compound; symmetry; case; method; remark; result
ordered Ga0.4Al0.6; R-3m; -; r2SCAN; -; atomic volume 16.4 A^3/atom
Bi5Pd6AsSb2; P1; far pair; HSE06; doubtful: it includes the strain energy of another functional's geometry; binding energy Eb of the defect pair (negative for attraction) -0.219 eV
CuC4N2H4Cl2; -; Zn_Cu in a sheet, 1 in 4; LDA; doubtful: the run may have ended in a false, metastable or unconverged electronic or spin state; electron work function 5.20 eV
Au5Pd5Sr2; Pmmm; Ag_Au (12-fold site), 1 in 10; PBEsol; -; energy of substitution 0.31 eV
Ca2Zn3Ga4Sn; C222; -; PBEsol; -; electronic density of states near the Fermi level (within about 0.4 eV) 0.248 states/eV per atom
Lu3YLa2O9; P3m1; S_O (site 7 of 9), 2.78% S; optB88-vdW; -; "calculated largest eigenvalue gap in the neighborhood of the Fermi level 3.379 eV; calculated highest occupied to lowest unoccupied eigenvalue gap 3.379 eV"
(10-10)-oriented Sn3NiRu2Sc3 surface; P-62m; 6.4 Å film; r2SCAN; -; electronic density of states near the Fermi level (within about 0.2 eV) 0.915 states/eV per atom
CuY2Mg3; R-3m; Co_Cu, 1 in 4; MACE-MPA-0 (machine-learned potential); -; energy of substitution 0.74 eV
(11-20)-oriented InZnF6 surface; R-3; 10.5 Å film; LDA; doubtful: it includes the strain energy of another functional's geometry; surface energy γ 0.68 J m⁻²
RbCaH3; Pm-3m; Y substituting for Ca, 1 in 8; r2SCAN; doubtful; "total spin moment per cell 0.333 μ_B; maximum local spin moment 0.053 μ_B"
chalcopyrite CuGaSe2; I-42d; C substituting for Ga, 1 in 8; PBEsol; -; calculated highest occupied to lowest unoccupied eigenvalue gap 0.000 eV
MgCa2Ba; P4/mmm; -; PBEsol; without LO-TO splitting; maximum zone-center phonon frequency (no LO-TO splitting) 186 cm^-1
(001)-oriented MoZrSi surface; Pnma; 12.3 Å film; HSE03; -; electron work function 4.13 eV
W3SeO12; R-3; -; r2SCAN; doubtful; conduction-band effective mass 0.61 m_e
BaAuSn; P-6m2; (11-20) surface, 12.2 Å film; PBEsol; -; electron work function 3.54 eV
(010)-oriented alpha-OsP4 surface; -; 18.7 Å film; r2SCAN+SOC; -; E_vac − E_CBM 4.94 eV